Calculated properties

According to PBEsol, tetragonal Nb4Ir4Ga2BiSb (space group No. 82) (+4.5% shear deformation between [110] and [001]) has a hole mass (harmonic mean over directions) of 0.423 m_e, an energy relative to the unstrained cell of 9.278 meV/atom and a shear stress of 3.477 GPa.